## Pb3O2S (space group I4/mmm)
r²SCAN results
calculated least direct gap: 0.83 eV

## BC2N (space group R3m)
r²SCAN results
bulk modulus: 408 GPa
experiment: BC2N (cubic): bulk modulus 282 GPa (298 K, extrapolated to zero pressure, X-ray diffraction compression)

## NaLuO2 (space group I41/amd)
r²SCAN results
density: 7.48 g/cm³
energy above competing phases: 12 meV/atom
cohesive energy: 5.80 eV/atom

## CsRbO (space group P21/m)
r²SCAN results
net magnetic moment: 0.00 μB/atom

## Ce2RuAl3 (space group P63/mmc)
r²SCAN results
formation energy: -0.57 eV/atom

## Cr2NbO6 (space group P21)
r2SCAN+U results
volume: 10.4 Å³/atom

## RbLi2AuSi4 (space group Pmmn)
r2SCAN+rVV10 results
bulk modulus: 33 GPa

## CaMnIrO6 (space group P312)
r2SCAN+U results
net magnetic moment: 0.00 μB/atom

## iron phosphate (space group C2221)
r2SCAN+U results
density: 2.70 g/cm³
energy above competing phases: 27 meV/atom
experiment: FePO4 (phase not stated): density 3.04 g/cm³

## AgLuS2 (space group P21/c)
r²SCAN results
net magnetic moment: 0.00 μB/atom

## sodium strontium orthoborate (space group P21/c)
HSE06 results
calculated band gap: 5.69 eV

## Mg2Ni6BH (space group Fm-3m), species: O2
r²SCAN results
energy given off on taking up O2: 10.78 eV per molecule
mass that the first step takes up as O2: 3.9 %